Simulation summary

formula & symmetry & theory & energy measured from that of the P-3m1 ordering with an unlike-pair fraction of 50% [meV atom⁻¹] \\
\hline
InScN2 & P-6m2 & RPA@r2SCAN & 23.72 \\